DFT results

1. NbReSi (P-62m), (10-10) surface, 17.7 Å film: DFT-PBEsol surface energy 2.87 J m⁻²
2. RuIr(11-20) surface (P-6m2), d_slab = 6.8 Å: DFT-PBEsol surface energy 3.68 J m⁻²
3. Fe2CoAu(110) surface (Pmmm), d_slab = 8.5 Å: MACE-MPA-0 (machine-learned potential) surface energy 1.41 J m⁻²
4. WSiC2(11-20) surface (P3m1), d_slab = 9.3 Å: PET-OMat-S (machine-learned potential) surface energy 1.85 J m⁻²
5. perovskite sodium antimonate(100) surface (Pnma), d_slab = 5.5 Å: DFT-r2SCAN surface energy 1.25 J m⁻²
6. α-LiAlO2 (R-3m), (11-20) surface, 8.4 Å film: rigid-ion Morse (force field) surface energy 2.63 J m⁻²
7. TaWO4(100) surface (Cmmm), d_slab = 3.5 Å: DFT-PBEsol surface energy 1.38 J m⁻²
8. bcc tungsten(111) surface, d_slab = 22.8 Å: EAM (force field) surface energy 3.33 J m⁻²; vs observed: W (Im-3m): mean surface energy 2.8 J/m² (crystal-vapor)
9. Mn2Fe3(001) surface (C2/m), d_slab = 8.8 Å: MACE-MPA-0 (machine-learned potential) surface energy 2.67 J m⁻²
10. Ge2SiC(100) surface (Pmn21), d_slab = 6.2 Å: DFT-PBEsol surface energy 1.35 J m⁻²
11. HfTaC2(11-20) surface (R-3m), d_slab = 9.7 Å: PET-OMAD-S (machine-learned potential) surface energy 3.71 J m⁻²
12. Al2B2As3Sb(010) surface (Cm), d_slab = 9.3 Å: SevenNet-l3i5 (machine-learned potential) surface energy 0.54 J m⁻²
13. HfTiSi2 (Pmn21), (100) surface, 3.7 Å film: DFT-PBE surface energy 1.97 J m⁻²
14. ZrPtSi(110) surface (F-43m), d_slab = 6.4 Å: DFT-PBE (remark: doubtful: it includes the strain energy of another functional's geometry) surface energy 1.97 J m⁻²
15. WMoGe2Si2(110) surface (C2/m), d_slab = 6.1 Å: PET-OMat-S (machine-learned potential) surface energy 1.72 J m⁻²
16. ordered Ga0.8Al0.2As(11-20) surface (Cm), d_slab = 8.1 Å: DFT (LDA) (remark: doubtful: it includes the strain energy of another functional's geometry) surface energy 0.81 J m⁻²
17. gold(III) oxide(010) surface (Fdd2), d_slab = 6.4 Å: DFT-r2SCAN surface energy 1.40 J m⁻²
18. TaMo(010) surface (Cmmm), d_slab = 7.0 Å: PET-MAD-S 1.6 (machine-learned potential) surface energy 2.68 J m⁻²
19. niobium phosphide(110) surface (I41md), d_slab = 12.9 Å: WC (remark: doubtful: it includes the strain energy of another functional's geometry) surface energy 2.47 J m⁻²
20. Zr2PdZn(110) surface (P4/mmm), d_slab = 4.8 Å: DFT-PBEsol surface energy 1.80 J m⁻²
21. CdZnSeTe(11-20) surface (R3m), d_slab = 8.6 Å: Stillinger-Weber (force field) surface energy 0.75 J m⁻²
22. ScCdInO4(11-20) surface (R3m), d_slab = 8.5 Å: r²SCAN+D3(BJ) surface energy 1.30 J m⁻²
23. NaLi2Sc3N3Cl3(010) surface (Cm), d_slab = 5.0 Å: DFT-PBEsol surface energy 1.02 J m⁻²
24. CuGaSSe(11-20) surface (P3m1), d_slab = 7.7 Å: DFT-PBE (remark: doubtful: it includes the strain energy of another functional's geometry) surface energy 0.08 J m⁻²